First-principles data

Crystal  Case  Method  Remark  net Bader charge of the hafnium atom in the ground state [e]  Hf Bader charge (core-hole state, incl. hole charge) [e]
(1̄11)-oriented monoclinic HfO₂ with a hydroxylated surface holding 2.3 terminal OH, 2.3 bridged OH and 2.3 H₂O per square nanometre  surface Hf atom (bonded to 6 O, and to O of the adsorbate; 1.9 Å below the adsorbate-free surface's top heavy atom) beside intact adsorbed acetic acid, coverage 0.76 per nm²  r2SCAN on r2SCAN+rVV10 geometries  at best metastable, as a reacted form is lower  2.69  2.84